{"formula": "CuInP2S6-type monolayer of CuInP2S6 at the transition state of uniform polarization reversal", "case": "the polar form is taken with its dipole pointing up, doped by two symmetric gates, carriers at 300 K, atoms held fixed", "xc": "LDA", "remark": "not checked against measurements", "electronic free energy relative to its polar form with 10×10¹³ holes per cm² [meV per 10-atom cell]": 38.52, "electronic free energy relative to its polar form with 3×10¹³ holes per cm² [meV per 10-atom cell]": 157.02, "electronic free energy relative to its polar form with 1×10¹³ holes per cm² [meV per 10-atom cell]": 195.11, "electronic free energy relative to its polar form with no carriers [meV per 10-atom cell]": 214.53, "electronic free energy relative to its polar form with 1×10¹³ electrons per cm² [meV per 10-atom cell]": 211.27, "electronic free energy relative to its polar form with 3×10¹³ electrons per cm² [meV per 10-atom cell]": 202.02}